Simulation summary

When a substrate-free (0001) slab of 4 cation planes cut from hexagonal La2O3 (space group P-3m1) (indices based on a 3.9 × 3.9 × 6.1 Å unit cell, -2% in-plane biaxial strain, no adsorbates) is calculated with HSE06 on r2SCAN+rVV10 geometries (remark: this method missed its lab check; the k-mesh can miss a band edge), the average bulk-referenced IP of the two surfaces is 6.60 eV.
We ran r2SCAN on HSE06 geometries on the Y_Hf-Ti_Hf complex in ferroelectric orthorhombic HfO2 (charge 0, spin 1/2, about C1 symmetry, nucleus: O with 1 Ti at 1.88 Å, 1 Hf at 2.22 Å and 1 Y at 2.55 Å, 2.25 Å from the atom with the most spin) (remark: a lower, rearranged state exists; the electron may be partly the host's own; in a test radical the isotropic part was over 25% off the all-electron value) and found that its isotropic hyperfine interaction with the oxygen-17 nucleus is -62.9 MHz and its anisotropic ¹⁷O hyperfine coupling constant b (A∥ = a + 2b) is -58.2 MHz.
We ran ωB97X-D3(BJ) on the protonolysis reaction WOCl3F(g) + HF(g) → WOCl2F2(g) + HCl(g) and found that its distance between the newly bonded H and Cl atoms in the second product is 1.28 angstrom and its Mayer's bond order for the new hydrogen-chlorine bond in the second-listed product is 0.99.
When the ligand transfer F* + BCl3 → Cl* + BFCl2, which hands Cl to a top Sc atom (originally bonded to 5 F) on ScF3(100) at its fivefold site (1.62 nm² cell) is calculated with rev-vdW-DF2//r2SCAN+rVV10 (remark: r2SCAN+rVV10 missed its lab check on barriers; a higher saddle may lie on the way; a lower path may exist; a more strongly bound state lies off this path), the overall barrier including desorption (largest rise from any state to a later one) is 0.98 eV.
When the aqueous cleavage of the Ge-H bond of GeH2(SiH3)-H (a cluster model of SiGe) by water (helped by NH3) (3 further explicit waters, etchant at 1 mol/L, direct path with no adduct) is calculated with ωB97M-V/SMD//B3LYP-D4 (remark: this method missed its lab check; ωB97M-V's barriers for Ge and SiGe are far above those from measured etch rates), the largest free energy barrier at 25 °C measured from the reactants or any preceding minimum is 146.8 kJ/mol, the per-bond log10 TST rate (rate in s⁻¹) for 1 M etchant at T = 25 °C is -12.9 and the per-bond log_10(k_TST/L mol⁻¹ s⁻¹) at 25 °C in the dilute limit is -12.9.
When the first transition state in the aqueous cleavage of the In-P bond of In(OH)2(H2O)-PH2 (a cluster model of InP) by HF (6 further explicit waters, etchant at 1 mol/L, a path on which the metal first binds the new group; at this point: H transfer) is calculated with B3LYP-D4/C-PCM, the In–P distance to the leaving group is 2.531 angstrom and the imaginary frequency (absolute value) is 735 cm-1.
We ran hybrid DFT (HSE06) on Cd on Si's site in β-Si3N4 [P63/m] (charge -1, spin 1/2, about Cs symmetry, nucleus: Si with 4 N at 1.72 to 1.73 Å, 1.73 Å from the atom with the most spin, the higher in isotropic coupling's size of 2 such) (remark: the isotropic part lacks core polarization) and found that its weakest principal silicon-29 hyperfine coupling is 29.2 MHz, its ²⁹Si A-tensor principal component of second-largest magnitude is 29.5 MHz and its ²⁹Si A-tensor eigenvalue of greatest magnitude is 29.9 MHz.
When a C atom (bonded to H and C, and to 3 Mo of the surface; one of 2 alike) of intact adsorbed C2H2 on bare Mo(110) (coverage 0.89 per nm²) is calculated with r2SCAN ΔSCF on r2SCAN+rVV10 geometries (remark: not checked against measurements), the C 1s core-level shift relative to C bonded to H and C in gas-phase C2H2 (adsorbate-free surface's work function added) is -3.19 eV, the initial-state part of the C 1s shift (relative to C bonded to H and C in gaseous C2H2, after adding the adsorbate-free surface's work function) is 1.11 eV and the final-state (screening) part of the C 1s shift (relative to C bonded to H and C in gaseous C2H2, after adding the adsorbate-free surface's work function) is -4.30 eV.
We ran RPBE//rev-vdW-DF2 on the reaction CH2C* + O* → CHC* + OH* on Ir(100) (remark: a stray imaginary mode, so a lower structure may lie near) and found that its ΔE‡ from the separately adsorbed reactants is 1.12 eV.
We ran DFT (r2SCAN) on interstitial hydrogen near the interface between amorphous HfO2 and the underlying amorphous SiO2 (depth of 1.8 Å in amorphous HfO2 from interface 1, 1 O neighbor(s) in charge state +1, 2 Hf neighbor(s) in charge state -1) (remark: one site in one model; a metastable level in HSE06; the H stays a proton, with its electrons on the stack's own atoms; not converged with the cell's size; its depth differs with its charge; the same calculation in HSE06 missed its lab check) and found that its +1/0 CTL referenced to the VBM of amorphous HfO2 is 4.02 eV.
When an In atom (bonded to 5 O; 3.85 Å from the defect) at an O vacancy holding two H (charge +2; as one H on metal and a hydroxyl; the missing O was bonded to 1 In and 2 Zn; nearest metals Zn at 1.7 Å, In at 2.1 Å, Zn at 2.5 Å, In at 3.4 Å and In at 3.5 Å) in amorphous In-Zn oxide (In:Zn = 2:1) is calculated with LAK on r2SCAN geometries (remark: such values missed their lab check, which had only other elements; a learned potential made the glass), the indium-115 quadrupolar coupling C_Q is -192 MHz.
We ran RPBE//rev-vdW-DF2 on the reaction cyclo[C(CH2)CCHCHCH]* → cyclo[C(CH2)CCCHCH]* + H* on Al-terminated D023-ZrAl3(110) and found that its E_TS − E_IS, with the adsorbed reactant as initial state is 1.34 eV.
When an O atom (bonded to 2 In and 2 Zn; to 3 In and 1 Zn without the defect; 3.81 Å from the defect) at an O vacancy holding one H (charge -1; as H on metal; the missing O was bonded to 1 In, 1 Ga and 2 Zn; nearest metals Ga at 1.8 Å, Zn at 2.1 Å, In at 2.4 Å, Zn at 2.7 Å and Ga at 3.2 Å) in amorphous InGaZnO_x (In/Ga/Zn molar ratio 3/2/1) is calculated with HSE06 on r2SCAN geometries (remark: such values missed their lab check; a learned potential made the glass; it may ionize in a larger cell; metals trap two of the electrons, and in HSE06 such forms are almost never as stable as charge +1), the ¹⁷O C_Q is 2.77 MHz.
We ran rev-vdW-DF2//r2SCAN+rVV10 on N2O on the bare Y2O3(111) surface, bixbyite structure (adsorbed as the whole molecule, 0.52 per square nanometre) and found that its energy of adsorption, negative when adsorption is favorable is -0.44 eV.
We ran PBEsol on HSE06 geometries on Fe on Ga's site next to In on Ga's site in β-Ga2O3 [C2/m] (charge 0, spin 5/2, on the Ga site with 6 O at a mean 2.00 Å and the Ga site with 6 O at a mean 2.00 Å, about C1 symmetry, nucleus: O with 1 Ga at 1.82 Å, 1 Fe at 1.94 Å and 1 In at 2.10 Å, 1.94 Å from the atom with the most spin) and found that its isotropic hyperfine interaction with the oxygen-17 nucleus is -14.2 MHz, its anisotropic ¹⁷O hyperfine coupling constant b (A∥ = a + 2b) is -1.88 MHz, its ¹⁷O C_Q is 3.61 MHz and its atomic spin population (Voronoi partitioning) is 0.182 electrons.
We ran harmonic transition-state theory on rev-vdW-DF2 on the reaction TaI5* → TaI4* + I* on Al-terminated Al3Ta(110) precovered with 5.0 C2H5 per nm² (supercell area of 1.4 nm²) (remark: this method missed its lab check on clean surfaces' barriers; the layer rearranges into a higher form than its reference, and a lower one may exist; any barrier to entering the layer is left out; may be too fast, as any rise to the separated fragments isn't counted) and found that its log10(s_r) at 300 °C, with s_r the reactive sticking coefficient without blocking by the layer is -3.2.
We ran ωB97M-V//ωB97X-D3(BJ) on gaseous LaCl2(PMe3) (name: dichloro(trimethylphosphine)lanthanum) (remark: not checked against measurements) and found that its adiabatic ionisation potential (AIP) is 4.86 eV.
We ran ωB97M-V/SMD//B3LYP-D4 on HO2⁻-induced Si–O scission in Si(OH)F2-OSi(OH)3 (a cluster mimicking SiO2) in aqueous medium via a pathway that preserves the reagent's O–O bond (3 extra explicit H2O, [etchant] = 1 M, associative pathway) (remark: this method missed its lab check) and found that its ΔE_elec of the adduct intermediate Int3 vs. separated reactants is -82.0 kJ/mol, its electronic energy of the fourth transition state (Si–O bond breaking) with respect to the isolated reactants is -81.6 kJ/mol and its electronic energy of the product complex relative to the isolated reactants is -119.0 kJ/mol.
When a Ga atom (neighbours O at 1.83, 1.83, 1.87 and 1.90 Å; nearest metal Ga at 2.89 Å; 3.46 Å from the defect) at interstitial H (charge +1; as a hydroxyl; nearest metals Ga at 2.3 Å, Ga at 2.4 Å, Ga at 2.6 Å, Zn at 2.6 Å and Ga at 3.1 Å) in amorphous Ga-Zn-O with Ga:Zn = 5:1 is calculated with DFT (r2SCAN) (remark: not checked against measurements; a learned potential made the glass; without the cell's charged background, about 0.2 eV higher per unit of positive charge; with the core hole its sign may differ), the initial-state Ga 1s core-level binding energy shift relative to the Ga average in the defect-free film is 0.64 eV and the defect-induced initial-state shift in the Ga 1s binding energy of the same atom is 0.37 eV.
When the aqueous half-reaction [WO2F3(H2O)]⁻ + H⁺ + e⁻ ⇌ [WOF3(OH)(H2O)]⁻ is calculated with LC-ωPBE-D3(BJ)/SMD//B3LYP-D4 with no outer waters (remark: the same calculation in ωB97M-V/SMD missed its lab check; the method's mean absolute error on like measurements is 0.44 V), the standard redox potential (vs. SHE) is -0.34 V.
When Fe on Ga's site next to interstitial Be in wurtzite GaN [P63mc] (charge +2, spin 5/2, about Cs symmetry, nucleus: N with 3 Ga at 1.94 to 1.96 Å and 1 Fe at 1.96 Å, 1.96 Å from the atom with the most spin) is calculated with hybrid DFT (HSE06), the l = 1 component of the spin population in the atom's PAW sphere is 0.111 electrons.
When a Zr atom (bonded to 6 O at 2.01 to 2.24 Å; 2.4 Å from the defect's centre; 1.5 Å into the orthorhombic Hf0.5Zr0.5O2 from the interface) at an O vacancy (charge +2; at the interface) in a stack of orthorhombic Hf0.5Zr0.5O2(100)/amorphous Al2O3 stack is calculated with HSE06 ΔSCF (remark: atoms' shifts narrowly missed their lab check; one small model of the interface; the alloy is an ordered stand-in), the Zr 3d binding energy shift with respect to the same atom without the defect is 0.15 eV.
We ran r2SCAN+rVV10 on a near-interface Si dangling bond with three O back-bonds at SiO2/Si-strained Si0.75Ge0.25(001) (3.6 Å into the amorphous SiO2 from interface 2, total charge 0, reaction: Si-H + NH3 → Si-NH2 + H2) (remark: one path at one site in one model; the products have a lower arrangement; not checked against measurements) and found that its reverse activation energy is 1.69 eV.
When defect complex of an oxygen vacancy and an added hydrogen atom near the a-HfO2/a-InGa3Zn2O8 heterointerface (depth in a-HfO2 = 2.0 Å, relative to interface 1) is calculated with DFT (r2SCAN) (remark: one site in one model; includes a wider rearrangement of the stack; a lower structure may be missing; the passivant doesn't stay bonded at the defect; its depth differs with its charge; not checked against measurements), the E_b(H) at E_F = E_V of a-InGa3Zn2O8 (vs. free H atom, E_b > 0 means bound) is 4.67 eV, the E_bind of H (isolated-atom reference, positive = stable against loss of the atom), E_F at mid-gap of amorphous InGa3Zn2O8 is 3.82 eV and the energy gain on capture of a free H atom (positive if bound), Fermi level at the a-InGa3Zn2O8 conduction band minimum is 2.96 eV.